formula	case	theory	remark	initial-state Ge 2p binding-energy shift from the perfect crystal (one atom 2.4 Å from the defect's centre) [eV]	initial-state Ge 2p binding-energy shift from the perfect crystal (mean over 2 atoms 2.5 Å from the defect's centre) [eV]	initial-state Si 2p binding-energy shift from the perfect crystal (one atom 2.7 Å from the defect's centre) [eV]	initial-state Si 2p binding-energy shift from the perfect crystal (mean over 2 atoms 3.1 Å from the defect's centre) [eV]	initial-state Ge 2p binding-energy shift from the perfect crystal (mean over 2 atoms 3.7 Å from the defect's centre, the lower in value of 2 sorts there) [eV]	initial-state Ge 2p binding-energy shift from the perfect crystal (one atom 3.7 Å from the defect's centre, the higher in value of 2 sorts there) [eV]
zinc-blende Si0.5Ge0.5	F(i)–Sb(Si) pair, 0 charge state in the ordered alloy	r2SCAN	such values missed their lab check; one k-point can split like atoms by about 0.3 eV	0.07	0.28	0.28	-0.01	-0.26	-0.03